{"formula": "Ir substituting for one Ti atom 4.2 Å beneath the Si-terminated (021) surface of C49-TiSi2", "case": "axes labelled so that a < c < b", "xc": "rev-vdW-DF2", "remark": "the real surface would probably be partly covered by its own adatoms", "Ir height above the topmost atoms of the clean surface [Å]": -4.39, "off-centre displacement of the iridium atom [Å]": 0.34, "nearest-neighbor Ir–Si distance [Å]": 2.49, "Bader charge on Ir [e]": -1.32, "maximum host-atom displacement Δr_max [Å]": 0.22}
{"formula": "substitutional Ir impurity at a lattice site 2.2 Å beneath the (110) surface of Ta", "xc": "rev-vdW-DF2", "Ir height above the topmost atoms of the clean surface [Å]": -2.29, "off-centre displacement of the iridium atom [Å]": 0.04, "nearest-neighbor Ir–Ta distance [Å]": 2.73, "Bader charge on Ir [e]": -1.64, "maximum host-atom displacement Δr_max [Å]": 0.09}